First-principles data

Within TPSS, Ga2Hf8SiGe [P422] (remark: doubtful: it includes the strain energy of another functional's geometry) is found to have an energy of mixing from Hf4GaSi and Hf4GaGe in the I422 structure of -1.383 meV/atom.
MgZr4InC2 [P-6m2] was studied in HSEsol, where its density of states within about 0.2 eV of the Fermi level equals 0.429 states/eV per atom.